{"compound": "an N dangling bond (backed by two Al and one Ga) with added F near the interface of Si3N4 on the polar faces of Al0.25Ga0.75N", "system": "1.0 Å into the Al0.25Ga0.75N from interface 2, the N face, (000-1), of Al0.25Ga0.75N against Si3N4", "method": "DFT-r2SCAN", "remark": "one site in one model; shallow levels aren't counted; a lower structure may be missing; the passivant doesn't stay bonded at the defect; the defect moves or rebonds away from this site; a nearby site is lower; a lower state of another sort isn't counted; its depth differs with its charge", "most stable defect charge state with the Fermi energy at the valence-band maximum of Al0.25Ga0.75N [e]": 0.00, "lowest-energy charge state with the Fermi level at the Al0.25Ga0.75N CBM [e]": -2}
{"compound": "interstitial H at the interfaces of SiO2 on both polar surfaces of Al0.25Ga0.75N", "system": "1.0 Å inside a-SiO2, from interface 1, the metal face (0001) of Al0.25Ga0.75N against SiO2, bonded to 1 O in the +1 charge state and to 1 Ga in the -1 state", "method": "TASK", "remark": "one site in one model; shallow levels aren't counted", "most stable defect charge state with the Fermi energy at the valence-band maximum of Al0.25Ga0.75N [e]": 1, "lowest-energy charge state with the Fermi level at the Al0.25Ga0.75N CBM [e]": -1}